Calculated properties

Compound & Space group & Case & Method & Result \\
\hline
PtSn$_{2}$S$_{6}$ & - & 2D sheet & PBE & E$_{vac}$ − E$_{VBM}$ 6.4 eV \\
Y$_{2}$TaNbO$_{8}$ & P2, monoclinic & - & RPBE & directionally averaged hole effective mass (harmonic mean) 1.880 m_e \\